{"formula": "trigonal Pb1 Pd1 Rh1 Sb1", "sg": "P3m1", "xc": "DFT (PBEsol)", "net spin moment [μB/atom]": 0.0}
{"formula": "TiSe", "sg": "P-6m2", "xc": "r2SCAN meta-GGA", "net spin moment [μB/atom]": 0.0}
{"formula": "KOCN", "sg": "Amm2", "xc": "DFT (PBEsol)", "net spin moment [μB/atom]": 0.0}
{"formula": "rhombohedral Cu3 K3 P2", "sg": "R-3m", "xc": "r2SCAN meta-GGA", "net spin moment [μB/atom]": 0.0}
{"formula": "trigonal Ge1 K2 O6 Te1", "sg": "P-31c", "xc": "HSE06+D3", "net spin moment [μB/atom]": 0.0}
{"formula": "hexagonal Lu1 Tc2", "sg": "P6_3/mmc", "xc": "r2SCAN meta-GGA", "net spin moment [μB/atom]": 0.0}
{"formula": "cubic C1 Hg1 Ti3", "sg": "Pm-3m", "xc": "DFT (PBEsol)", "net spin moment [μB/atom]": 0.0}
{"formula": "MgIr2Ge", "sg": "Fm-3m", "xc": "r2SCAN meta-GGA", "net spin moment [μB/atom]": 0.0}
{"formula": "Na2CaO2", "sg": "P-3m1", "xc": "HSE06+D3", "net spin moment [μB/atom]": 0.0}
{"formula": "rhombohedral As1 B3 Hg6 O10", "sg": "R3", "xc": "DFT (PBEsol)", "net spin moment [μB/atom]": 0.0}
{"formula": "monoclinic Mg1 Se4 Si1 Tl2", "sg": "Cm", "xc": "r2SCAN+rVV10", "net spin moment [μB/atom]": 0.0}
{"formula": "tetragonal As1 O1 Y1 Zn1", "sg": "P4/nmm", "xc": "HSE06 hybrid DFT", "net spin moment [μB/atom]": 0.0}
{"formula": "rhombohedral potassium tricyanomethide", "sg": "R32", "xc": "HSE06+D3", "net spin moment [μB/atom]": 0.0}
{"formula": "orthorhombic CdBr2·H2O", "sg": "Pnma", "xc": "r2SCAN+rVV10", "net spin moment [μB/atom]": 0.0}
{"formula": "LiPtSb", "sg": "Pnma", "xc": "r2SCAN meta-GGA", "net spin moment [μB/atom]": 0.0}
{"formula": "tetragonal Li1 Na1 Te2 Zn1", "sg": "I-4m2", "xc": "r2SCAN+rVV10", "net spin moment [μB/atom]": 0.0}
{"formula": "tetragonal Cd1 K1 P1 S4", "sg": "I-4", "xc": "r2SCAN+rVV10", "net spin moment [μB/atom]": 0.0}
{"formula": "InAlSb2", "sg": "P-4m2", "xc": "r2SCAN+rVV10", "net spin moment [μB/atom]": 0.0}
{"formula": "hexagonal Be1 Ge1 Sr1", "sg": "P6_3/mmc", "xc": "r2SCAN meta-GGA", "net spin moment [μB/atom]": 0.0}
{"formula": "rhombohedral Ba4 Cl1 I1 Sb2", "sg": "R-3m", "xc": "r2SCAN+rVV10", "net spin moment [μB/atom]": 0.0}
{"formula": "hexagonal Ga3 H1 Hf3 W2", "sg": "P6_3/mcm", "xc": "r2SCAN meta-GGA", "net spin moment [μB/atom]": 0.0}
{"formula": "AlVO4", "sg": "I-4", "xc": "r2SCAN meta-GGA", "net spin moment [μB/atom]": 0.0}
{"formula": "hexagonal Ca1 Cl6 Eu1 Sn1", "sg": "P-6", "xc": "r2SCAN+rVV10", "remark": "the magnetic order is undecided", "net spin moment [μB/atom]": 0.8}
{"formula": "CsZn2AsTe", "sg": "I4mm", "xc": "r2SCAN meta-GGA", "net spin moment [μB/atom]": 0.0}
{"formula": "rhombohedral trisodium yttrium hexafluoride", "sg": "R3", "xc": "DFT-LDA", "net spin moment [μB/atom]": 0.0}
{"formula": "K3Au3As2", "sg": "R-3m", "xc": "r2SCAN+rVV10", "net spin moment [μB/atom]": 0.0}
{"formula": "tetragonal Pa1 Pt2", "sg": "I4/mmm", "xc": "r2SCAN meta-GGA", "net spin moment [μB/atom]": 0.0}
{"formula": "orthorhombic As1 Cl2 Ga1 H2", "sg": "Pmmn", "xc": "r2SCAN+D4", "net spin moment [μB/atom]": 0.0}
{"formula": "cubic Ca2 Hg1 Ni1", "sg": "Fm-3m", "xc": "r2SCAN meta-GGA", "net spin moment [μB/atom]": 0.0}
{"formula": "orthorhombic Hf1 Ra1 S3", "sg": "Pnma", "xc": "r2SCAN+rVV10", "net spin moment [μB/atom]": 0.0}
{"formula": "tetragonal Ge1 H1 Ni1 Sr1", "sg": "P4/nmm", "xc": "r2SCAN meta-GGA", "net spin moment [μB/atom]": 0.0}
{"formula": "rhombohedral Ga3 Mg2 Pd5", "sg": "R-3m", "xc": "DFT (PBEsol)", "net spin moment [μB/atom]": 0.0}